Computed values

* rhombohedral Li(O2)4 (R-3m): r2SCAN meta-GGA C11 31.7 GPa, C12 11.8 GPa, C13 9.6 GPa, C33 52.5 GPa, C44 9.8 GPa, C14 -0.2 GPa
* tetragonal Rb2ZnGeSe4 (I-42m): r2SCAN+rVV10 average volume per atom 28 Å³/atom
* orthorhombic Ac4IrBr5 (Immm): r2SCAN+rVV10 unscreened intraband plasma energy 2.00 eV, lowest bare plasma energy over all polarisations 0.64 eV, lowest plasmon energy 11.08 eV, solar energy absorption of an opaque layer 73 %, daylight transmission at 10 nm thickness 70 %, width of the hyperbolic region 0.36 eV
* rhombohedral MnTi3V2(PO4)6 (R3): r2SCAN+U average Bader volume per Mn atom 9.5 Å^3, average Bader volume per Ti atom 6.9 Å^3, average Bader volume per V atom 11.7 Å^3, average Bader volume per P atom 2.8 Å^3, average Bader volume per O atom 15.3 Å^3
* rhombohedral PuI3 (R-3): r2SCAN+rVV10 E_form -1.4 eV/atom; vs expt.: PuI3 (orthorhombic, Cmcm): formation enthalpy = -560 kJ/mol (298 K)
* tetragonal Zr2TaIn (P4/mmm): r2SCAN meta-GGA unscreened intraband plasma energy 4.23 eV, lowest bare plasma energy over all polarisations 2.70 eV, lowest plasmon energy 16.82 eV, solar energy absorption of an opaque layer 46 %, daylight transmission at 10 nm thickness 24 %, width of the hyperbolic region 0.00 eV
* tetragonal CsK2RhO4 (I-42m): r2SCAN meta-GGA Cs 5p orbital occupancy per atom 5.9, centre of gravity of the occupied Cs 5p states with respect to the top of the valence band -8.98 eV, K 3p orbital occupancy per atom 5.9, centre of gravity of the occupied K 3p states with respect to the top of the valence band -13.67 eV, Rh 4d orbital occupancy per atom 6.7, centre of gravity of the occupied Rh 4d states with respect to the top of the valence band -4.69 eV
* rhombohedral Cu6Au8Ga (R-3): r2SCAN meta-GGA Ga quadrupolar coupling constant CQ (absolute value) 42.6 MHz, highest NQR transition frequency for Ga 21.3 MHz
* tetragonal YSc2ZnN (P4/mmm): r2SCAN meta-GGA average volume per atom 18 Å³/atom
* orthorhombic C16H8S3 (Pmn2_1): r2SCAN+rVV10 minimum carbon–hydrogen bond distance d_min 1.08 Å, first-neighbor distance r(C–C) 1.36 Å, minimum carbon–sulfur bond distance d_min 1.73 Å
* tetragonal UCo2Si2 (I4/mmm): r2SCAN meta-GGA intensity reflection coefficient at 450 nm 47 %, intensity reflection coefficient at 550 nm 51 %, intensity reflection coefficient at 633 nm 49 %, intensity reflection coefficient at 650 nm 50 %
* Au5Zn2Al2 (C2/m): r2SCAN meta-GGA minimum gold–zinc bond distance d_min 2.65 Å, minimum gold–aluminum bond distance d_min 2.66 Å
* tetragonal La2Ni2Pd (P4/mbm): r2SCAN meta-GGA La 5d orbital occupancy per atom 2.3, barycentre of the filled part of the La 5d band referenced to the Fermi energy -2.35 eV, La 4f orbital occupancy per atom 0.2, barycentre of the filled part of the La 4f band referenced to the Fermi energy -1.79 eV, Ni 3d orbital occupancy per atom 8.9, barycentre of the filled part of the Ni 3d band referenced to the Fermi energy -1.81 eV
* CsNd(SeO3)2 (C2/c): r2SCAN meta-GGA average Bader volume per Cs atom 33.8 Å^3, average Bader volume per Nd atom 16.6 Å^3, average Bader volume per Se atom 15.8 Å^3, average Bader volume per O atom 16.3 Å^3
* monoclinic Y4Fe2Ga5 (P2/m): r2SCAN meta-GGA E_form -0.4 eV/atom
* orthorhombic CuAu5 (Amm2): r2SCAN meta-GGA average volume per atom 17 Å³/atom